When the gas-phase dissociation NbEtF4⁻ → NbF4 + C2H5⁻ is calculated with ωB97M-V//ωB97X-D3(BJ) (remark: not checked against measurements), the E_diss at 0 K is 4.12 eV.